First-principles data

With r²SCAN, we obtain for a (20-21)-oriented Hf3CaB8 surface [#191] a surface energy σ of 2.56 J/m2. With r²SCAN, we obtain for the (311) surface of CoAl5Te3O18 [C2/m] (no spin) a surface energy σ of 1.57 J/m2. Calculations on a (151)-oriented Al5Ti surface [#65] with r²SCAN yield a surface energy σ of 1.09 J/m2. With r2SCAN+rVV10, we obtain for a (013)-oriented Sn3TeS5 surface [#24] a surface energy σ of 0.45 J/m2. Calculations on a (100)-oriented LaSr3O4 surface [#221] with r²SCAN yield a surface energy σ of 0.60 J/m2. With r2SCAN+rVV10, we obtain for the (112) surface of K2HgZn2GeTe6 [C2/c] a surface energy σ of 0.31 J/m2. With r2SCAN+U, we obtain for a (011)-oriented Ni2YTlO7 surface [#74] (no spin) (remark: may be polar) a surface energy σ of 1.30 J/m2. Calculations on a (100)-oriented CuPS surface [#62] with r²SCAN yield a surface energy σ of 0.47 J/m2. With r²SCAN, we obtain for a (20-21)-oriented delta3-MoN surface a surface energy σ of 2.43 J/m2. Calculations on a (001)-oriented ZnHgGeS4 surface [#82] (another cut) with r²SCAN yield a surface energy σ of 0.50 J/m2. Calculations on a (001)-oriented Re3Nb2Ta2 surface [#139] with GGA-PBEsol yield a surface energy σ of 3.53 J/m2. With r²SCAN, we obtain for a (100)-oriented Al2GaF7 surface [#26] (remark: may be polar) a surface energy σ of 2.13 J/m2. With r²SCAN, we obtain for a (210)-oriented NiFeAs6 surface [#201] (no spin) a surface energy σ of 1.23 J/m2. Calculations on a (11-23)-oriented TaLuPbBaO6 surface [#146] with r²SCAN yield a surface energy σ of 1.26 J/m2. Calculations on a (101)-oriented Hg2GeSe4 surface [#70] with r2SCAN+rVV10 yield a surface energy σ of 0.17 J/m2. Calculations on a (01-12)-oriented MgY2CS2 surface [#164] with r²SCAN yield a surface energy σ of 0.76 J/m2. With r²SCAN, we obtain for a (011)-oriented VCs3O4 surface [#62] a surface energy σ of 0.25 J/m2. With r²SCAN, we obtain for the (100) surface of LiNi4Be3 [Im-3m] (no spin) a surface energy σ of 2.37 J/m2. Calculations on a (02-21)-oriented Hg7Ge5F18 surface [#150] with r2SCAN+D4 (remark: perhaps lowered by a distortion) yield a surface energy σ of 0.20 J/m2. With r²SCAN, we obtain for the (110) surface of β1-NiZn [P4/mmm] (no spin) a surface energy σ of 1.89 J/m2. Calculations on a (112)-oriented AlZnCaSbO6 surface [#86] with r²SCAN (remark: may be polar) yield a surface energy σ of 1.69 J/m2. Calculations on a (10-13)-oriented wurtzite LiF surface [#186] with r²SCAN yield a surface energy σ of 0.77 J/m2. Experiment gives LiF (Fm-3m) a surface energy of 0.34 J/m² (experimental). Calculations on a (10-13)-oriented PdBa2 surface [#164] with r²SCAN (remark: perhaps lowered by a distortion) yield a surface energy σ of 0.35 J/m2. Calculations on the (31-1) surface of V3CrCoB4 [Cm] (no spin) with r²SCAN yield a surface energy σ of 3.42 J/m2.